Simulation summary

According to DFT (PBEsol), neutral Cu_Au in InCu3Au4 (C2/m, No. 12) (supercell size: 32 atoms, reference: pure elements) (remark: doubtful: it relaxed to a cell whose proportions differ from the given one's by over 8%) has an E_f of 0.24 eV.

At the r2SCAN meta-GGA level, the MgCN2 (11-20) surface (R-3m, No. 166) (4.9 Å thick film) shows a VBM depth below vacuum of 5.26 eV.

At the HSE06 hybrid DFT level, the Ga2Co (010) surface (Fddd, No. 70) (4.3 Å thick film) shows a computed bandgap of 0.00 eV.

According to HSE06 hybrid DFT, Sn substituting for Co in C15 NbCo2 (Fd-3m) (1 in 16) has a density of states within about 0.4 eV of the Fermi energy of 0.759 states/eV per atom.